Computed values

lutetium trifluoride (space group Pm-3m, no. 221), neutral interstitial copper, supercell of 32 atoms
functional: r2SCAN0
remark: doubtful
calculated width of the largest electronic gap close to E<sub>F</sub>: 2.584 eV

RbAgC<sub>2</sub> (space group P4/mmm, no. 123), arsenic substitutional on carbon, 1 out of 16
functional: HSE06 hybrid DFT
remark: doubtful: it includes the strain energy of another functional's geometry
substitutional energy: 1.84 eV

LiAg<sub>4</sub>Zn<sub>4</sub> (space group I4/mmm, no. 139)
functional: HSE06 hybrid DFT
electronic DOS in a window of about ±0.4 eV centered on the Fermi energy: 0.232 states/eV per atom

AgZnGaS<sub>3</sub>(010) surface (space group Cm, no. 8), 7.6 Å thick
functional: HISS
conduction band minimum below the vacuum level: 3.45 eV

cesium hexafluorostannate (space group P-3m1, no. 164)
functional: DFT (PBEsol)
formation energy per atom: -2.79 eV atom⁻¹

CuMgP<sub>2</sub>O<sub>7</sub> (space group C2/c, no. 15)
functional: DFT (PBEsol)
net magnetic moment μ: 0.09 μB per atom

rock-salt ScS (space group Fm-3m), Cr substituting for Sc, 1 in 16
functional: HSE06 hybrid DFT
remark: doubtful: the k-mesh, or the interpolation on it, may be too coarse
total magnetic moment per cell: 4.782 μ_B

MnVB<sub>6</sub> (space group Cm, no. 8)
functional: WC
remark: doubtful: it includes the strain energy of another functional's geometry
formation energy per atom: -0.38 eV atom⁻¹